Calculated properties

a-HfO2 with a surface OH coverage of 6.7 per nm², reaction [C3H7O]* + Hf(NMe2)4 → NMe2* + [C3H7O]Hf(NMe2)3 (Hf(NMe2)4 = tetrakis(dimethylamido)hafnium) at a full inhibitor layer of isopropanol (bound by iPrOH + OH* → C3H7O* + H2O; 5.0 per nm²), 1.19 nm² cell; optB88-vdW//r2SCAN+rVV10 (remark: not checked against measurements; one patch of a glass that a learned potential made); energy of the adsorbed products relative to the separated reactants -0.32 eV